Calculated properties

The reaction C2H5S* + H2 → EtSH + H* at a full inhibitor layer of ethanethiol (bound by EtSH → C2H5S* + ½ H2; 5.0 per nm²) on TiN(100) (clean surface) (simulation cell cross-section 1.78 nm²) was studied in rev-vdW-DF2//r²SCAN+rVV10 (remark: r2SCAN+rVV10 missed its lab check on layers' densities and losses), where its ΔE_rxn (separated reactants → separated products) equals 1.61 eV.
The reaction MoCl5 → MoCl4* + Cl* at a full inhibitor layer of (dimethylamino)trimethylsilane (bound by SiMe3(NMe2) + F* → C2H6N* + SiC3H9F; 2.5 per nm²) on F-terminated amorphous HfO₂ (6.7 F nm⁻²) (1.19 nm² supercell, gas pressure 10 Pa) was studied in transition-state theory on HSE06-D3(BJ)//r²SCAN+rVV10 (remark: not checked against measurements; a surface atom is drawn up, over an unknown barrier; one patch of a glass that a learned potential made; the product can fall back, so it assumes a further step that takes 1 s; the slab has a lower form; with estimated vibrations), where its log₁₀ of the net reaction rate per surface site (s⁻¹) at 250 °C, side reactions ignored equals 0.8, its log₁₀ of the net reaction rate per surface site (s⁻¹) at 400 °C, side reactions ignored equals -0.3 and its log₁₀ of the net reaction rate per surface site (s⁻¹) at 550 °C, side reactions ignored equals -2.5.